Computed values

Task: estimate the optB86b-vdW result for Sn2Te3 (R-3m, No. 166).
Answer: E_f -0.21 eV/atom

Task: estimate the r²SCAN result for ScPdZn (Cmcm).
Answer: E_f -0.74 eV/atom

Task: estimate the r²SCAN result for β-Ca3Al2N4.
Answer: E_f -1.34 eV/atom

Task: estimate the r2SCAN+rVV10 result for Pb2(SO4)F2 (C2/c).
Answer: E_f -1.96 eV/atom

Task: estimate the r2SCAN+U result for 2H-CuAlO2 (P63/mmc, No. 194).
Answer: E_f -2.38 eV/atom

Task: estimate the r2SCAN+rVV10 result for stannite CuZn2InSe4.
Answer: E_f -0.68 eV/atom

Task: estimate the r²SCAN result for Zr3C2Bi (P63/mmc, No. 194).
Answer: E_f -0.86 eV/atom

Task: estimate the PBE0 result for SmTmO3 (Pnma, No. 62).
Answer: E_f -3.66 eV/atom